DFT results

According to r²SCAN+rVV10, Rb2PtTeS in No. 44 has a V/N of 30.1 A^3/atom.
According to r2SCAN meta-GGA, Li4Dy3BiS8 in No. 166 has a V/N of 20.7 A^3/atom.
At the r2SCAN meta-GGA level, HfCo2Zn in P4/mmm shows a V/N of 13.8 A^3/atom.
At the r²SCAN+U+rVV10 level, HgVSbCl6 in No. 149 shows a V/N of 33.3 A^3/atom.
At the r2SCAN meta-GGA level, Ba6Rh2PdAg in R3 shows a V/N of 39.5 A^3/atom.
At the r2SCAN meta-GGA level, Zr2Mo4Ga3C3 in C2/c shows a V/N of 14.1 A^3/atom.
According to r2SCAN meta-GGA, eta-Nb3Ni2Si has a V/N of 14.4 A^3/atom.
According to r2SCAN meta-GGA, Ba6Pd5O15 in No. 5 has a V/N of 15.4 A^3/atom.
At the r2SCAN meta-GGA level, TiFe4Pt in F-43m shows a V/N of 13.0 A^3/atom.
At the r2SCAN meta-GGA level, LaMg10Pd2 in No. 69 shows a V/N of 21.9 A^3/atom.
According to r2SCAN meta-GGA, MnIn4SnS8 in No. 160 has a V/N of 23.1 A^3/atom.
At the r2SCAN meta-GGA level, Fe2Co5AlB2 in P4/mbm shows a V/N of 10.0 A^3/atom.